Computed values

GaN (wurtzite), Ca content 12.5% and Hf content 12.5% of cation sites, stress-free, one quasi-random Ga36Ca6Hf6N48 cell
functional: DFT-LDA
remark: not checked against measurements
longitudinal wave velocity along the c axis at constant electric displacement: 6.48 km/s